Computed values

Within HSE06 on r2SCAN geometries, GaAlAs₂ (space group P-4m2) with 12.5% of the Al atoms replaced by Be (1.4×10²¹ cm⁻³) (ordered alloy, periodic array of neutral dopants, at the undoped r2SCAN lattice, no spin-orbit coupling) (remark: not checked against measurements) is found to have a Fermi level position below the VBM in a rigid-band model of the undoped host with the same number of holes of 0.292 eV and a rigid-band density of states at the Fermi level of the undoped host at the same hole concentration of 7.4e+21 per eV per cm³.
Within HSE06 on r2SCAN geometries, an O atom (bonded to 3 Ga; 2.63 Å from the defect) at an O vacancy holding two H (charge +2; as one H on metal and a hydroxyl; the missing O was bonded to 2 Ga and 1 Zn; nearest metals Ga at 1.9 Å, Ga at 2.2 Å, Zn at 2.6 Å, Ga at 3.0 Å and Ga at 3.6 Å) in a-In–Ga–Zn–O with cation ratio In:Ga:Zn = 1:4:1 (remark: such values missed their lab check; a learned potential made the glass) is found to have an electric quadrupole coupling constant C_Q of the O-17 nucleus of 5.25 MHz.
Within HSE06 on r2SCAN+rVV10 geometries, tetragonal (P42/nmc) ZrO2 with Tb on 12.5% of the cation sites and compensating vacancies on 3.12% of the O sites (stress-free, one quasi-random Zr28Tb4O62 cell) (remark: not checked against measurements; 4f levels left out) is found to have a calculated band-gap energy (counting any defect levels) of 5.6 eV.
An O atom (neighbours Ga at 1.84 Å (which has 4 O), Ga at 1.84 Å (4 O), Ga at 1.96 Å (5 O); 2.37 Å from the defect) at an O vacancy (charge +2; the missing O was bonded to 3 Ga; nearest metals Ga at 2.1 Å, Ga at 2.3 Å, Ga at 2.7 Å, Ga at 2.7 Å and Ga at 3.8 Å) in a-In-Ga-O (cation ratio In:Ga = 1:5) (1 eV broadening, energy scale calibrated to ZnO's measured peak) was studied in LAK with a full core hole on r2SCAN geometries (remark: not checked against measurements; a learned potential made the glass), where its maximum cross-section σ_max of the 1st of 2 O K-edge absorption peaks equals 1.26 Mb and its O K-edge XAS peak cross-section (peak 2 of 2) equals 0.63 Mb.